DFT results

Ce4AmN5 in I4/mmm by DFT-r2SCAN => wavelength at the reflectance minimum 690 nm, reflectivity at the dip 23 %
K2CuHgF6 in I4/m by r²SCAN+U => formation energy relative to the convex hull 13 meV per atom, theoretical density 4.94 g/cm3, energy of formation including the spin-orbit interaction -2.285 eV per atom
Tl2ThTe3 in C2/m by r²SCAN+rVV10 => effective mass of electrons in the [10−1] direction 1.3 m₀, electron effective mass at 2° from [101] 2.0 m₀, conduction-band effective mass along b 2.9 m₀
C7H8BBrO3 in P-1 by r²SCAN+rVV10 => B-site Vzz 2.94 ×10²¹ V/m², electric field gradient asymmetry η at the boron nucleus 0.35, magnitude of the B quadrupole coupling constant 2.89 MHz, highest NQR transition frequency for B 1.47 MHz, Br-site Vzz 72.4 ×10²¹ V/m², electric field gradient asymmetry η at the bromine nucleus 0.07
La2Cu4Zn3In in P-4m2 by DFT-r2SCAN => unscreened Drude ħω_p 4.07 eV, minimum unscreened ħω_p over polarizations 3.41 eV, first (lowest) plasmon energy 11.96 eV, plasmonic figure of merit −ε′/ε″ at 633 nm 0.72, absorptance averaged over the solar spectrum in the opaque limit 32 %, daylight transmittance of a 10 nm film 32 %
KCaMoF6 in P-31c by r²SCAN+U => average volume per atom 17.6 Å^3/atom
PtAgAu4 in Cmmm by DFT-r2SCAN (remark: metallic, and in good metals electrons carry most of the heat) => B/G 5.55, vl 3.34 km s⁻¹, transverse speed of sound 1.27 km s⁻¹, average acoustic velocity 1.45 km s⁻¹, T_Debye 167 K, κph,min 0.49 W/m-K
K3PaNb2O9 in P-3m1 by DFT-r2SCAN => E(VB) − E(VB−1) 0.00 eV
Ca2CrZrO6 in P2_1/c by r²SCAN+U => CBM effective mass 13.00 m₀
LaN in Pmmn by DFT-r2SCAN => La–N nearest-neighbor distance 2.56 angstrom
MnPt4Al3 in R-3m by DFT-r2SCAN => Drude plasma energy ħΩ_p 5.78 eV, r.m.s. Fermi speed 8.20 ×10⁵ m/s, bulk resistivity × electron mean free path 12.6 ×10⁻¹⁶ Ω m², ħω_p,min 4.68 eV, Drude plasma energy (maximum over directions) 6.26 eV, best-axis ρλ 10.9 ×10⁻¹⁶ Ω m²
VRuB2 in Pmc2_1 by DFT-r2SCAN => average volume per atom 9.3 Å^3/atom
RbZnAlAs2 in Cmme by r²SCAN+rVV10 shifted to the HSE06 gap => theoretical absorption edge offset above Eg 0.80 eV, photon energy hν at the 10 per micron onset of direct absorption 2.83 eV, linear absorption coefficient (direct transitions, 589 nm) 0.24 per μm, ideal PCE at 0.5 μm absorber thickness (direct transitions only) 11.3 %
Ca2ZnBi2 in P21/c by DFT-HSE06 => theoretical direct gap Eg^dir 0.62 eV, theoretical E_gap with SO coupling 0.00 eV
MgHfRhGa in F-43m by DFT-r2SCAN => DOS at the Fermi level (SOC included) 0.50 per eV per atom
C12H10CoN6O6 in P2_1/c by r²SCAN+rVV10 => N 2p orbital occupancy per atom 3.1, occupied N 2p band center relative to the valence band maximum -5.49 eV, H 1s orbital occupancy per atom 0.5, occupied H 1s band center relative to the valence band maximum -8.13 eV
Cs3TmBi2S6 in C2/m by r²SCAN+rVV10 => E_form -1.35 eV per atom
Ba2Pt2Ga in C2/c by DFT-r2SCAN => average volume per atom 25.8 Å^3/atom
Cs3Er(AsO4)2 in P-3m1 by DFT-r2SCAN => avg. Bader charge (Cs) 0.87 e, avg. Bader charge (Er) 2.30 e, avg. Bader charge (As) 2.80 e, avg. Bader charge (O) -1.32 e
Y7Rh2S2 in Imm2 by DFT-r2SCAN => ρ × λ (worst axis) 111 ×10⁻¹⁶ Ω m²
Y6Ge2Te3S in C2/m by r²SCAN+rVV10 => Te 5s orbital occupancy per atom 1.6, occupied Te 5s band center relative to the Fermi level -12.38 eV, Te 5p orbital occupancy per atom 4.6, occupied Te 5p band center relative to the Fermi level -4.01 eV, S 3p orbital occupancy per atom 4.7, occupied S 3p band center relative to the Fermi level -5.25 eV
Zn2CoF6 in C2/c by r²SCAN+U => CBM effective mass 0.49 m₀
PbHBrF2 in P21/m by r²SCAN shifted to the HSE06 gap+SOC => photon energy hν at the 1 per micron onset of direct absorption 3.92 eV, theoretical absorption edge offset above Eg 0.12 eV, photon energy hν at the 10 per micron onset of direct absorption 4.07 eV, linear absorption coefficient (direct transitions, 589 nm) 0.00 per μm, ideal PCE at 0.5 μm absorber thickness (direct transitions only) 0.1 %
C6H16Cl2GeN8 in C2/c by r²SCAN+rVV10 => CBM effective mass 5.50 m₀
TiTa2Ru in I4/mmm by DFT-r2SCAN => Ti–Ru nearest-neighbor distance 2.70 angstrom, Ta–Ru nearest-neighbor distance 2.72 angstrom, first-neighbor distance r(Ta–Ta) 2.83 angstrom
Co5Al6 in Immm by DFT-r2SCAN => incompressibility 152 GPa
MgTa2Ir3Sb3 in Cc by r²SCAN shifted to the HSE06 gap => theoretical absorption edge offset above Eg 0.33 eV, photon energy hν at the 10 per micron onset of direct absorption 2.32 eV, linear absorption coefficient (direct transitions, 589 nm) 4.6 per μm, ideal PCE at 0.5 μm absorber thickness (direct transitions only) 22.1 %
Cs2Cu2ZrTe4 in C222 by r²SCAN+rVV10 shifted to the HSE06 gap => theoretical absorption edge offset above Eg 0.43 eV, photon energy hν at the 10 per micron onset of direct absorption 2.79 eV, linear absorption coefficient (direct transitions, 589 nm) 0.00 per μm, ideal PCE at 0.5 μm absorber thickness (direct transitions only) 12.2 %
C6H4O2NCl in P-1 by r²SCAN+rVV10 => avg. Bader charge (C) 0.49 e, avg. Bader charge (H) 0.26 e, avg. Bader charge (O) -1.24 e, avg. Bader charge (N) -1.29 e, avg. Bader charge (Cl) -0.23 e
Co2Sn in Pnma by DFT-r2SCAN => first-neighbor distance r(Co–Co) 2.49 angstrom, Co–Sn nearest-neighbor distance 2.54 angstrom
Ti8C3As2N3 in P-3m1 by DFT-r2SCAN => unscreened Drude ħω_p 2.69 eV, minimum unscreened ħω_p over polarizations 2.64 eV, first (lowest) plasmon energy 17.07 eV, plasmonic figure of merit −ε′/ε″ at 633 nm 0.30, absorptance averaged over the solar spectrum in the opaque limit 41 %, daylight transmittance of a 10 nm film 31 %
CsLiNpCl6 in P-31c by r²SCAN+U => Cs 5p orbital occupancy per atom 6.0, occupied Cs 5p band center relative to the valence band maximum -6.20 eV, Np 6d orbital occupancy per atom 2.1, Np 5f orbital occupancy per atom 3.8, occupied Np 5f band center relative to the valence band maximum -0.68 eV, Cl 3p orbital occupancy per atom 5.4